Simulation summary

compound, symmetry, case, method, density of electronic states g(E) within roughly 0.4 eV on either side of the Fermi level [states/eV per atom], largest magnitude of the atomic orbital moment μL [Bohr magnetons]
intermetallic Sc₅MnPd₄, #123, FM state, PBEsol+SOC, 0.811, 0.022